Simulation summary

With r²SCAN molecular dynamics, we obtain for the recoil ejection of OH from the surface of hydroxylated monoclinic HfO2(001), with 7.6 bridging OH per nm² (kick along the outward normal to the group OH as a whole, which has 2 O-Hf bonds to the surface and whose O lies 0.51 Å below the highest atom, 1.06 nm² cell at 0 K, one trajectory after a recoil of 7.952 eV) a force pulling the OH back (at 5.79 fs) of 3.07 eV/Å, a force pulling the OH back (at 12.15 fs) of 2.93 eV/Å, a force pulling the OH back (at 19.34 fs) of 2.20 eV/Å, a force pulling the OH back (at 26.09 fs) of 1.66 eV/Å, a force pulling the OH back (at 35.02 fs) of 1.22 eV/Å and a force pulling the OH back (at 45.38 fs) of 0.76 eV/Å.